Calculated properties

Formula & Case & Theory & Remark & Result \\
\hline
aqueous cleavage of the Si-O bond of Si(CH3)3-OSi(OH)3 (a cluster model of a silylated oxide or low-k film) by HO2⁻ (keeping its O-O bond) & 3 extra explicit H2O, [etchant] = 1 M, associative pathway & LC-ωPBE-D3(BJ)/SMD//B3LYP-D4 & this method missed its lab check; the change with temperature is unreliable & log10 of the Eyring rate per bond in s⁻¹ (80 °C, 1 mol/L of etchant) 0.5 \\
wurtzite Al0.67Sc0.33N with Hf on 12.5% of the cation sites and compensating vacancies on 4.17% of the cation sites & stress-free, one quasi-random Al24Sc16Hf6N48 cell, single domain & DFT (r2SCAN) & the same calculation in r2SCAN+rVV10 missed its lab check; functionals disagree widely & piezoelectric constant d33 40.3 pm/V; piezoelectric constant d33,f of a clamped film (along c) 19.27 pm/V \\
the gas-phase dissociative electron attachment e⁻ + SiHClBr → SiClBr⁻ + H & - & r2SCAN-D4//ωB97X-D3(BJ) & not checked against measurements & thermochemical threshold energy at 0 K 0.74 eV \\
POI$_2$⁻(g) → POI⁻(g) + I(g) & - & ωB97M-V//ωB97X-D3(BJ) & not checked against measurements & dissociation energy at 0 K 2.58 eV \\
GaAs & substitutional bromine impurity at the arsenic site, N_defect = 1e20 cm^-3, charge state +2, free-carrier scattering omitted & PBEsol (partly with r2SCAN force constants) + T-matrix and Boltzmann transport & the same calculation in r2SCAN missed its lab check on dopants that give free carriers & lattice thermal conductivity at 300 K (with only the defect's mass change) 35.9 W/(m K) \\
Rh(PF$_3$)$_3$⁺ + H + 2e⁻ channel in electron ionization of gaseous RhH(PF$_3$)$_3$ & - & ωB97M-V//ωB97X-D3(BJ) & not checked against measurements & thermochemical threshold energy at 0 K 10.48 eV \\
clean Ge(001)-2×1 & reaction SiH4(g) → SiH3* + H* (dissociative adsorption) at the two atoms of one dimer (bare Ge and bare Ge), 2.56 nm² cell & transition-state theory on r2SCAN+rVV10 & this method missed its lab check on barriers & log10 of the rate of crossing the barrier in s⁻¹ (from the gas at 1 Torr, per free site, 300 °C) 1.2; log10 of the rate of crossing the barrier in s⁻¹ (from the gas at 1 Torr, per free site, 400 °C) 1.5; log10 of the rate of crossing the barrier in s⁻¹ (from the gas at 1 Torr, per free site, 500 °C) 1.7; log10 of the rate constant of crossing the barrier in s⁻¹ (from the adsorbed state, 300 °C) 7.6; log10 of the rate constant of crossing the barrier in s⁻¹ (from the adsorbed state, 400 °C) 8.2; log10 of the rate constant of crossing the barrier in s⁻¹ (from the adsorbed state, 500 °C) 8.8 \\
O$_2$ molecule at an interstitial site in amorphous InGaZnO with an In:Ga:Zn ratio of 1:1:4 & charge -2, as a peroxide ion, with O bonded to Ga at 2.06 Å, In at 2.29 Å, and O bonded to Zn at 1.96 Å, Zn at 2.00 Å & DFT (r2SCAN) & a learned potential made the glass & O-O bond length 1.476 Å; highest harmonic wavenumber of the defect's atoms, with the host held 864 cm-1; mean Bader charge of that O -0.71 e \\
gaseous C3F8 & name: octafluoropropane & ωB97M-V//ωB97X-D3(BJ) & probably too low, as the hole spreads too widely & vertical ionization energy 13.39 eV \\
SiH$_4$(a) → SiH$_3$(a) + H(a) on the Mo(110) surface with a preadsorbed chlorine density of 8.9 atoms/nm² & surface cell area 1.12 nm² & RPBE//rev-vdW-DF2 & an adsorbed state may be short-lived; it may split as it lands; the layer rearranges into a higher form than its reference, and a lower one may exist; the barrier may be far too high, as the top wasn't joined to the reactant; getting through the layer probably has a higher barrier; no saddle, as the path falls straight to the products; the reactant is unbound in this method, so this means little & energy of the proposed path's top above the adsorbed reactant 1.29 eV \\
amorphous In-Ga-Zn-O (In:Ga:Zn = 3:1:2) & O atom (bonded to 1 In and 4 Zn at 2.04 to 2.45 Å), defect-free quenched configuration #4 & LAK on r2SCAN geometries & such values missed their lab check; a learned potential made the glass & quadrupole coupling C_Q of ¹⁷O -1.55 MHz \\
isolated phosphorus adatom on an unsupported 2H-MoS$_2$ monolayer & - & hybrid DFT (HSE06) & the same atoms are lower as another defect; not checked against measurements & binding energy of the free neutral atom to the sheet (positive if bound) 0.43 eV \\